Simulation summary

Task: estimate the DFT-r2SCAN result for Fe<sub>14</sub>CoRu (Cmmm).
Answer: Fe–Fe nearest-neighbor distance 2.47 Å, distance between the nearest iron and cobalt atoms 2.48 Å and distance between the nearest iron and ruthenium atoms 2.49 Å

Task: estimate the r2SCAN+U result for ScIn<sub>2</sub>CrO<sub>6</sub> (R3).
Answer: distance between the nearest chromium and oxygen atoms 2.00 Å, distance between the nearest scandium and oxygen atoms 2.05 Å and distance between the nearest indium and oxygen atoms 2.12 Å